DFT results

At the r²SCAN level, cubic Si (space group Fd-3m) (isotropic in-plane tensile strain, (111) orientation, out-of-plane lattice spacing optimized) shows a length of the most stretched Si–Si bond at 22% biaxial strain of 2.778 Å and a length of the most stretched Si–Si bond at 24% biaxial strain of 2.819 Å.
According to r²SCAN, tetragonal Si2W (space group I4/mmm) (C11b, compression ∥ [001], all other σij = 0) has an interatomic distance of the Si-Si neighbours stretched most by the load at 10% strain in compression of 2.606 Å, an interatomic distance of the Si-Si neighbours stretched most by the load at 12% strain in compression of 2.606 Å, an interatomic distance of the Si-Si neighbours stretched most by the load at 14% strain in compression of 2.618 Å and an interatomic distance of the Si-Si neighbours stretched most by the load at 16% strain in compression of 2.635 Å.
At the r²SCAN level, cubic CoSi2 (space group Fm-3m) (CaF2-type, (111) biaxial tension, equal in-plane strains, zero out-of-plane normal stress) (remark: past the first instability in r2SCAN) shows a length of the most stretched Si–Si bond at 6% biaxial strain of 2.827 Å, a length of the most stretched Si–Si bond at 8% biaxial strain of 2.878 Å, a length of the most stretched Si–Si bond at 10% biaxial strain of 2.928 Å, a length of the most stretched Si–Si bond at 12% biaxial strain of 2.972 Å, a length of the most stretched Si–Si bond at 14% biaxial strain of 3.008 Å and a length of the most stretched Si–Si bond at 16% biaxial strain of 3.047 Å.
At the r²SCAN level, MoSi2 (space group I4/mmm) (C11b structure, in shear on (001) along [100], other stresses relaxed) shows an interatomic distance of the Si-Si neighbours stretched most by the load at 0% strain in shear of 2.628 Å, an interatomic distance of the Si-Si neighbours stretched most by the load at 1.4% strain in shear of 2.642 Å, an interatomic distance of the Si-Si neighbours stretched most by the load at 3.5% strain in shear of 2.665 Å, an interatomic distance of the Si-Si neighbours stretched most by the load at 7% strain in shear of 2.705 Å, an interatomic distance of the Si-Si neighbours stretched most by the load at 10.5% strain in shear of 2.749 Å and an interatomic distance of the Si-Si neighbours stretched most by the load at 14% strain in shear of 2.795 Å.